[DFT (r2SCAN)] Li2MnSnSe4 [I-4] (remark: doubtful): hole mass (harmonic mean over directions) = 0.850 m_e